We ran mBEEF on the (010) surface of TiMoAl2 in Imm2 (8.4 Å film) and found that its N(E) within ~0.2 eV of E$_F$ is 0.693 states/eV per atom.